With r²SCAN, we obtain for interstitial H in non-crystalline Sn-Zn oxide of metal ratio Sn:Zn = 1:1 (155-atom sample no. 6) (remark: a learned potential made the glass; the activation energy is too high, to judge by measurements on In-Ga-Zn oxides) a long-range Em from the lowest-energy site in the +1 charge state of 1.22 eV. Calculations on H interstitial in amorphous In-Si-Zn-O (In:Si:Zn = 3:1:2) (145-atom sample no. 3) with HSE (remark: a learned potential made the glass; the activation energy is too high, to judge by measurements on In-Ga-Zn oxides) yield a long-range Em from the lowest-energy site in the +1 charge state of 1.10 eV.